SevenNet-l3i5 (machine-learned potential) run on aluminum tantalate (space group Cmmm) finished: Hill shear modulus = 110.8 GPa, Young's modulus E in the Hill approximation = 283.3 GPa
EAM (force field) run on Fe7Co5Ni2 (space group P2/m) finished: Hill shear modulus = 60.33 GPa, Young's modulus E in the Hill approximation = 161.8 GPa
GFN1-xTB (tight binding) run on Ag3 Br4 Cu1 (space group R-3m) finished: Hill shear modulus = 11.61 GPa, Young's modulus E in the Hill approximation = 32.65 GPa, stiffness matrix element C11 = 70.34 GPa, stiffness matrix element C12 = 45.52 GPa, stiffness matrix element C13 = 54.65 GPa
SevenNet-0 (machine-learned potential) run on HfNiSi (space group F-43m) finished: Hill shear modulus = 45.04 GPa, Young's modulus E in the Hill approximation = 123.0 GPa, stiffness matrix element C11 = 226.8 GPa, stiffness matrix element C12 = 114.9 GPa, stiffness matrix element C44 = 38.94 GPa, Poisson's ratio νH in the Hill approximation = 0.365